Calculations on Mg2Ga2Sn3 (P-1) (using the In2Ga2Sn3 cell parameters) with PBEsol yield an average DOS within approximately ±0.2 eV of the Fermi level of 0.427 states/eV per atom. Calculations on Ni2CuSn2 (P3m1) (using the Ni2AuSn2 cell parameters) with OFR2 yield an average DOS within approximately ±0.2 eV of the Fermi level of 0.374 states/eV per atom. Calculations on Cs2Li2RhO4 (Immm) (+1% biaxial strain in the (001) plane) with PBEsol yield an average DOS within approximately ±0.2 eV of the Fermi level of 0.398 states/eV per atom, a degree of spin polarisation around E_F of -90.09 %, a largest local magnetic moment (spin contribution) of 0.536 μB, an elastic strain energy of 1.074 meV atom⁻¹ and an average of the two in-plane principal stresses (tension taken as positive) of 1.432 GPa. With WC, we obtain for RuCu3Ga5 (I-4m2) (at 5 GPa) (remark: doubtful) an average DOS within approximately ±0.2 eV of the Fermi level of 0.423 states/eV per atom. With mTASK, we obtain for Co6ZnGe (P4/mmm) (no spin) an average DOS within approximately ±0.2 eV of the Fermi level of 1.564 states/eV per atom. Calculations on Au2Cu3NiSn2 (Amm2) with HSE12+SOC yield an average DOS within approximately ±0.2 eV of the Fermi level of 0.273 states/eV per atom. Calculations on NiCu (Pm-3m) (using the IrCu cell parameters) with PBEsol yield an average DOS within approximately ±0.2 eV of the Fermi level of 1.818 states/eV per atom, an average Fermi velocity of 1.677 10⁵ m/s, a degree of spin polarisation around E_F of -50.49 % and a largest local magnetic moment (spin contribution) of 0.207 μB. Calculations on Ti3Te4 (C2/m) with LDA yield an average DOS within approximately ±0.2 eV of the Fermi level of 1.010 states/eV per atom. With vdW-DF-C09, we obtain for V5Ir (Cmmm) an average DOS within approximately ±0.2 eV of the Fermi level of 0.785 states/eV per atom. Calculations on YZnAl4 (F-43m) (on the lattice of YMgAl4) with PBEsol yield an average DOS within approximately ±0.2 eV of the Fermi level of 0.687 states/eV per atom. With v2-sregTM, we obtain for YAg2Ga2 (I4/mmm) (on the lattice of YAg2Al2) an average DOS within approximately ±0.2 eV of the Fermi level of 0.481 states/eV per atom. Calculations on TaTi2S2Se4 (Cm) with rVV10 yield an average DOS within approximately ±0.2 eV of the Fermi level of 0.480 states/eV per atom, an arithmetic mean of the Voigt and Reuss shear moduli of 25.64 GPa, a Hill-averaged Young's modulus of 63.45 GPa and a ν (Hill average) of 0.237. With optB86b-vdW, we obtain for USn (Pm-3m) an average DOS within approximately ±0.2 eV of the Fermi level of 2.538 states/eV per atom, an average Fermi velocity of 1.483 10⁵ m/s, a degree of spin polarisation around E_F of 67.12 %, a largest local magnetic moment (spin contribution) of 2.643 μB and a ΔE (vs. P4/mmm phase) of 100.6 meV atom⁻¹. With PBEsol, we obtain for Ti2ZnRh5 (I4/mmm) an average DOS within approximately ±0.2 eV of the Fermi level of 0.659 states/eV per atom. Calculations on PtRhNiAl3 (P4mm) ([110] axis strained uniaxially by +2.4%) with v2-sregTM yield an average DOS within approximately ±0.2 eV of the Fermi level of 0.443 states/eV per atom. Calculations on MnIr3Al2 (P-3m1) (at 10 GPa) with PBEsol yield an average DOS within approximately ±0.2 eV of the Fermi level of 0.339 states/eV per atom, a degree of spin polarisation around E_F of 93.90 %, a largest local magnetic moment (spin contribution) of 3.318 μB, a magnetocrystalline anisotropy energy (positive for an easy axis) of 0.242 meV atom⁻¹, a MAE per unit volume (positive for easy-axis anisotropy) of 3.003 MJ/m³ and an orbital magnetic moment of the most magnetic element of 0.078 μB. With optPBE-vdW, we obtain for ZrRuFeSn (F-43m) (using the ZrRuFeGe cell parameters) an average DOS within approximately ±0.2 eV of the Fermi level of 0.142 states/eV per atom, an arithmetic mean of the Voigt and Reuss shear moduli of 124.7 GPa, a Hill-averaged Young's modulus of 324.2 GPa, a C11 of 427.9 GPa, a C12 of 191.1 GPa and a C44 of 129.1 GPa. Calculations on TaW7 (Cmmm) with WC yield an average DOS within approximately ±0.2 eV of the Fermi level of 0.404 states/eV per atom. With r2SCAN, we obtain for B2 WMo (Pm-3m) ((001) in-plane biaxial strain of +1%) an average DOS within approximately ±0.2 eV of the Fermi level of 0.478 states/eV per atom, an average Fermi velocity of 6.400 10⁵ m/s, an elastic strain energy of 5.171 meV atom⁻¹ and an average of the two in-plane principal stresses (tension taken as positive) of 5.549 GPa. With MS0, we obtain for Mg4YSe5 (I4/mmm) (on the lattice of Mg4ScSe5) an average DOS within approximately ±0.2 eV of the Fermi level of 0.176 states/eV per atom. Calculations on Ca2WO4 (I4/mmm) with r2SCAN yield an average DOS within approximately ±0.2 eV of the Fermi level of 0.322 states/eV per atom. With PBEsol, we obtain for FeCo4Sn5 (P4/mmm) an average DOS within approximately ±0.2 eV of the Fermi level of 0.791 states/eV per atom, a degree of spin polarisation around E_F of -41.66 % and a largest local magnetic moment (spin contribution) of 1.155 μB. Calculations on BaPbTaNbO6 (F-43m) with HSE06 yield an average DOS within approximately ±0.2 eV of the Fermi level of 0.290 states/eV per atom. Calculations on IrCu3 (C2/m) (+2% biaxial strain in the (001) plane, other dimensions held) with N12 yield an average DOS within approximately ±0.2 eV of the Fermi level of 0.708 states/eV per atom and an average Fermi velocity of 3.640 10⁵ m/s.